Calculated properties

Compound, System, Functional, Remark, Result
trifluoroacetylacetone (enol) adsorbed on amorphous SiO2 with 4.1 OH per nm², "coverage 0.69 per nm², intact", r²SCAN+rVV10, "one small patch, and a learned potential made the glass; the surface is metastable, as it has a lower form", deformation energy of the surface 0.14 eV; deformation energy of the adsorbate 0.04 eV; interaction energy of the deformed adsorbate and surface -1.22 eV; nonlocal dispersion term of the adsorption energy -0.49 eV
atomic F adsorbed on bare RuO2(110), coverage 0.85 per nm², r²SCAN+rVV10, the slab's magnetism is unchecked; the slab's magnetism is probably much exaggerated, deformation energy of the surface 0.19 eV; interaction energy of the deformed adsorbate and surface -4.23 eV; nonlocal dispersion term of the adsorption energy -0.10 eV; zero-point energy change on adsorption 0.06 eV; highest harmonic wavenumber of the adsorbate 616 cm-1
SiMe3(NHSiMe3) adsorbed on amorphous Al2O3 with 7.2 OH per nm², "coverage 0.45 per nm², intact", r²SCAN+rVV10, "one small patch, and a learned potential made the glass; the surface is metastable, as it has a lower form", deformation energy of the surface 0.09 eV; deformation energy of the adsorbate 0.12 eV; interaction energy of the deformed adsorbate and surface -1.29 eV; nonlocal dispersion term of the adsorption energy -0.57 eV
HBr adsorbed on bare monoclinic HfO2(-111), "coverage 0.76 per nm², intact", r²SCAN+rVV10, "at best metastable, as a reacted form is lower in r2SCAN+rVV10", deformation energy of the surface 0.04 eV; deformation energy of the adsorbate 0.00 eV; interaction energy of the deformed adsorbate and surface -0.54 eV; nonlocal dispersion term of the adsorption energy -0.17 eV; zero-point energy change on adsorption 0.04 eV; highest harmonic wavenumber of the adsorbate 2593 cm-1
NH3 adsorbed on bare Ni(100), "coverage 1.04 per nm², intact", r²SCAN+rVV10, -, deformation energy of the surface 0.11 eV; deformation energy of the adsorbate 0.01 eV; interaction energy of the deformed adsorbate and surface -1.39 eV; nonlocal dispersion term of the adsorption energy -0.16 eV; zero-point energy change on adsorption 0.10 eV; highest harmonic wavenumber of the adsorbate 3535 cm-1
"1,2,4-triazole adsorbed on β-Si3N4(0001) with 6.0 NH2 and 6.0 NH per nm²", "coverage 0.67 per nm², intact", r²SCAN+rVV10, -, deformation energy of the surface 0.14 eV; deformation energy of the adsorbate 0.05 eV; interaction energy of the deformed adsorbate and surface -0.89 eV; nonlocal dispersion term of the adsorption energy -0.22 eV
"N2O on the Si(100)-(2×1):Cl surface, one Cl on every dimer atom", "coverage 0.85 per nm², intact", r²SCAN+rVV10, "at best metastable, as a reacted form is lower in r2SCAN+rVV10", deformation energy of the surface 0.00 eV; deformation energy of the adsorbate 0.00 eV; interaction energy of the deformed adsorbate and surface -0.15 eV; nonlocal dispersion term of the adsorption energy -0.09 eV; zero-point energy change on adsorption 0.01 eV; highest harmonic wavenumber of the adsorbate 2338 cm-1
"SiCl4 on F-terminated monoclinic ZrO2(-111), 18.0 F per nm²", "coverage 0.75 per nm², intact", r²SCAN+rVV10, "the surface is metastable, as it has a lower form", deformation energy of the surface 0.01 eV; deformation energy of the adsorbate 0.01 eV; interaction energy of the deformed adsorbate and surface -0.48 eV; nonlocal dispersion term of the adsorption energy -0.33 eV; zero-point energy change on adsorption 0.01 eV; highest harmonic wavenumber of the adsorbate 619 cm-1
"HfCl4 adsorption on OH- and H-covered Ge(100)-2×1, one OH and one H per dimer, all OH on the same side of the row", "coverage 0.78 per nm², intact", r²SCAN+rVV10, "at best metastable, as a reacted form is lower in r2SCAN+rVV10", deformation energy of the surface 0.46 eV; deformation energy of the adsorbate 0.88 eV; interaction energy of the deformed adsorbate and surface -3.00 eV; nonlocal dispersion term of the adsorption energy -0.44 eV; zero-point energy change on adsorption 0.02 eV; highest harmonic wavenumber of the adsorbate 358 cm-1
SF6 adsorbed on the clean Si-Co-Si-terminated CoSi2(111) surface, "coverage 0.91 per nm², intact", r²SCAN+rVV10, "at best metastable, as a reacted form is lower in r2SCAN+rVV10", deformation energy of the surface 0.00 eV; deformation energy of the adsorbate 0.00 eV; interaction energy of the deformed adsorbate and surface -0.22 eV; nonlocal dispersion term of the adsorption energy -0.18 eV
(dimethylamino)trimethylsilane adsorbed on clean Ir(111), "coverage 0.98 per nm², intact", r²SCAN+rVV10, -, deformation energy of the surface 0.20 eV; deformation energy of the adsorbate 0.41 eV; interaction energy of the deformed adsorbate and surface -2.02 eV; nonlocal dispersion term of the adsorption energy -0.80 eV
NH3 on unpassivated TaC(100), "coverage 0.78 per nm², intact", r²SCAN+rVV10, -, deformation energy of the surface 0.10 eV; deformation energy of the adsorbate 0.01 eV; interaction energy of the deformed adsorbate and surface -1.35 eV; nonlocal dispersion term of the adsorption energy -0.17 eV; zero-point energy change on adsorption 0.11 eV; highest harmonic wavenumber of the adsorbate 3563 cm-1
SbEt3 adsorbed on bare Cu(111), "coverage 0.67 per nm², intact", r²SCAN+rVV10, -, deformation energy of the surface 0.01 eV; deformation energy of the adsorbate 0.07 eV; interaction energy of the deformed adsorbate and surface -2.02 eV; nonlocal dispersion term of the adsorption energy -0.70 eV
"TiCl4 over fluorinated c-Y2O3(111) (bixbyite, 9.3 F per nm²)", "coverage 0.52 per nm², intact", r²SCAN+rVV10, one of several forms of this termination, deformation energy of the surface 1.71 eV; deformation energy of the adsorbate 2.67 eV; interaction energy of the deformed adsorbate and surface -6.87 eV; nonlocal dispersion term of the adsorption energy -0.49 eV; zero-point energy change on adsorption 0.03 eV; highest harmonic wavenumber of the adsorbate 789 cm-1
"hexafluoroacetylacetone (enol) adsorbed on Ru(0001), with a quarter layer of O in hcp hollows (2×2)", "coverage 0.99 per nm², intact", r²SCAN+rVV10, -, deformation energy of the surface 0.21 eV; deformation energy of the adsorbate 2.32 eV; interaction energy of the deformed adsorbate and surface -4.02 eV; nonlocal dispersion term of the adsorption energy -0.87 eV
Pt(111) with adsorbed NO and no other surface species or termination layer, "coverage 0.94 per nm², intact", r²SCAN+rVV10, the program warned about an electronic state, deformation energy of the surface 0.24 eV; deformation energy of the adsorbate 0.11 eV; interaction energy of the deformed adsorbate and surface -2.43 eV; nonlocal dispersion term of the adsorption energy -0.18 eV; zero-point energy change on adsorption 0.07 eV; highest harmonic wavenumber of the adsorbate 1529 cm-1
BuSH adsorbed on bare monoclinic WO3(001), "coverage 0.92 per nm², intact", r²SCAN+rVV10, -, deformation energy of the surface 0.19 eV; deformation energy of the adsorbate 0.05 eV; interaction energy of the deformed adsorbate and surface -1.48 eV; nonlocal dispersion term of the adsorption energy -0.46 eV
"SiBr4 adsorbed on TiN(111), with a full layer of NH in the places of the next N", "coverage 1.08 per nm², intact", r²SCAN+rVV10, an idealized termination, deformation energy of the surface 0.00 eV; deformation energy of the adsorbate 0.01 eV; interaction energy of the deformed adsorbate and surface -0.50 eV; nonlocal dispersion term of the adsorption energy -0.37 eV; zero-point energy change on adsorption 0.00 eV; highest harmonic wavenumber of the adsorbate 477 cm-1
Si(OEt)4 adsorbed on bare Co(0001), "coverage 0.68 per nm², intact", r²SCAN+rVV10, -, deformation energy of the surface 0.17 eV; deformation energy of the adsorbate 0.28 eV; interaction energy of the deformed adsorbate and surface -2.07 eV; nonlocal dispersion term of the adsorption energy -0.95 eV
Mo(110) with adsorbed CF2 and no other surface species or termination layer, "coverage 0.89 per nm², intact", r²SCAN+rVV10, "at best metastable, as a reacted form is lower in r2SCAN+rVV10", deformation energy of the surface 0.13 eV; deformation energy of the adsorbate 0.38 eV; interaction energy of the deformed adsorbate and surface -3.21 eV; nonlocal dispersion term of the adsorption energy -0.23 eV; zero-point energy change on adsorption 0.03 eV; highest harmonic wavenumber of the adsorbate 891 cm-1
clean beta-phase Ga2O3(010) substrate after BCl3 adsorption, "coverage 0.73 per nm², intact", r²SCAN+rVV10, "the surface is metastable, as it has a lower form; at best metastable, as a reacted form is lower in r2SCAN+rVV10", deformation energy of the surface 1.14 eV; deformation energy of the adsorbate 2.31 eV; interaction energy of the deformed adsorbate and surface -5.92 eV; nonlocal dispersion term of the adsorption energy -0.44 eV; zero-point energy change on adsorption 0.03 eV; highest harmonic wavenumber of the adsorbate 1105 cm-1
"hexafluoroacetylacetone (enol) adsorbed on amorphous Si2N2O with 1.7 NH2, 3.4 OH and 3.4 NH per nm²", "coverage 0.85 per nm², intact", r²SCAN+rVV10, "one small patch, and a learned potential made the glass; the surface is metastable, as it has a lower form; at best metastable, as a reacted form is lower in r2SCAN+rVV10", deformation energy of the surface 2.22 eV; deformation energy of the adsorbate 3.67 eV; interaction energy of the deformed adsorbate and surface -6.73 eV; nonlocal dispersion term of the adsorption energy -0.61 eV
SiMe3Cl adsorbed on amorphous InGaZnO4 with 6.9 OH per nm², "coverage 0.86 per nm², intact", r²SCAN+rVV10, "partly dissociated, with a bond stretched by over 18%; one small patch, and a learned potential made the glass; the surface is metastable, as it has a lower form; at best metastable, as a reacted form is lower in r2SCAN+rVV10", deformation energy of the surface 0.75 eV; deformation energy of the adsorbate 2.05 eV; interaction energy of the deformed adsorbate and surface -3.63 eV; nonlocal dispersion term of the adsorption energy -0.50 eV
"1,2,4-triazole adsorbed on hydroxylated anatase TiO2(001), with 4.7 terminal OH per nm²", "coverage 0.78 per nm², intact", r²SCAN+rVV10, the real surface's reconstruction is left out, deformation energy of the surface 0.80 eV; deformation energy of the adsorbate 0.06 eV; interaction energy of the deformed adsorbate and surface -1.99 eV; nonlocal dispersion term of the adsorption energy -0.29 eV
"WOCl4(ads) on bare cubic-phase TaN(100), distorted", "coverage 0.65 per nm², intact", r²SCAN+rVV10, "partly dissociated, with a bond stretched by over 18%; distant slab atoms move, so it may depend on the cell's size; the thin slab distorts; the surface is metastable, as it has a lower form", deformation energy of the surface 2.68 eV; deformation energy of the adsorbate 5.40 eV; interaction energy of the deformed adsorbate and surface -14.76 eV; nonlocal dispersion term of the adsorption energy -0.78 eV; zero-point energy change on adsorption 0.03 eV; highest harmonic wavenumber of the adsorbate 713 cm-1